First-principles data

At the rev-vdW-DF2 level, the reaction Si3H8* → SiH3SiH2* + SiH3* on Co/Si-terminated CoSi(100) precovered with 1.9 (EtCp) per nm² (periodic surface cell of 1.56 square nanometres) shows a length of the breaking Si-Si bond at the TS of 3.46 Å, a magnitude of the TS imaginary frequency with the slab atoms held fixed of 127 cm-1, a Bader charge on the adsorbate in the transition state (net) of -0.03 e and a zero-point energy correction to the forward activation energy of -0.01 eV.
At the r2SCAN level, antisite N on the B sublattice (NB) in cubic BN (F-43m) (spin magnetic moments of 0 and 1 μB in charge states 0 and -1, respectively) (remark: a lower electronic state was found; other motions may carry the capture; from an extrapolated curve; such barriers missed their lab check, and real ones can be far lower) shows a non-radiative hole-capture barrier by Marcus theory, starting from charge state -1 of 0.52 eV.
At the rev-vdW-DF2 level, the band of the Si-H stretch of SiH bonded to two N and O (one mode per cell) at the reacting site after the step Hf-O-H* + SiH(NMe2)3 → Hf-O-SiH(NMe2)2* + HNMe2 (earlier: HfCl4 binds at O-H and loses Cl as HCl, then H2O replaces the grafted group's Cl with OH, releasing HCl (three times)) on α-cristobalite SiO2(101) surface with 4.9 single silanol groups per nm² (slab model with a cell area of 1.6 nm²) (remark: the product may have lower forms) shows a d_avg of the bonds involved in the stretching mode of 1.491 Å.
According to r2SCAN with a full core hole, an O atom (neighbours In at 2.10 Å (which has 6 O), In at 2.13 Å (6 O), In at 2.18 Å (5 O), In at 2.39 Å (4 O); 3.07 Å from the defect) at an O vacancy (charge 0; the missing O was bonded to 4 In; nearest metals In at 1.9 Å, In at 2.2 Å, In at 2.3 Å, In at 2.7 Å and In at 3.9 Å) in amorphous InGaZnO_x (In/Ga/Zn molar ratio 4/1/1) (remark: such values missed their lab check; a learned potential made the glass) has an O K-edge XAS onset shift vs. the same atom in the defect-free structure of -0.89 eV and an O K-edge XANES centroid shift (same atom, with defect minus without) of -0.06 eV.
According to ωB97M-V/SMD//B3LYP-D4, the transition state in the aqueous oxidation of the Si-H bond of SiH(GeH3)2-H (a cluster model of SiGe) by peracetic acid with HF (3 further explicit waters, etchant at 1 mol/L, its parts already together, one-step oxidation; at this point: Si-O forms, H-O forms, Si-H breaks, O-O breaks and 4 H transfers) has a Wiberg bond order (WBO) of the silicon–hydrogen bond to the leaving group of 0.65, a net atomic charge of the silicon centre from intrinsic atomic orbitals of 0.59 e, an intrinsic atomic orbital (IAO) charge of the departing hydrogen of -0.11 e and a Wiberg bond order (WBO) of the forming silicon–oxygen bond of 0.45.
At the G0W0@ωB97X-D3(BJ)//ωB97X-D3(BJ) level, gaseous SeBr(NH2) (name: amidobromoselenium) shows an electron binding energy of occupied level 1, numbered downward from the highest with degenerate levels taken together of 9.0 eV, an electron binding energy of occupied level 2, numbered downward from the highest with degenerate levels taken together of 10.5 eV, an electron binding energy of occupied level 3, numbered downward from the highest with degenerate levels taken together of 11.0 eV, an electron binding energy of occupied level 4, numbered downward from the highest with degenerate levels taken together of 11.4 eV, an electron binding energy of occupied level 5, numbered downward from the highest with degenerate levels taken together of 13.0 eV and an electron binding energy of occupied level 6, numbered downward from the highest with degenerate levels taken together of 15.2 eV.
At the BEEF-vdW on rev-vdW-DF2 geometries level, an ordered monolayer of the thiol C10H5F17S (R-SH → RS* + H*, R = 1H,1H,2H,2H-perfluorodecyl, H* on a surface anion) on unpassivated (110) face of rutile-structured SnO2 (remark: this kind of calculation missed its lab check; sensitive to the slab's thickness) shows a grafting density giving the lowest per-molecule energy (of 1.86, 2.33 and 3.11) of 2.33 molecules/nm².
At the transition-state theory on RPBE//r2SCAN+rVV10 level, the etch step Br2(g) → Br (on 1 N and 1 Si) + Br (on 1 Si) (Br2 breaking its Br-Br bond) on pristine β-Si3N4(0001) (lateral cell size: 1.50 nm²) (remark: not checked against measurements; a lower path may exist; the surface is metastable, as it has a lower form) shows a log10 of the rate constant in s⁻¹ for reaction from the adsorbed state at 25 °C of 0.3, a log10 of the rate constant in s⁻¹ for reaction from the adsorbed state at 250 °C of 5.6 and a log10 of the rate constant in s⁻¹ for reaction from the adsorbed state at 600 °C of 8.3.